First-principles data

When tetragonal Au4V (I4/mmm, tetragonal) ((001)-plane biaxial strain: -3%) is calculated with MACE-MPA-0 (machine-learned potential), the volume is 17 Å³ per atom.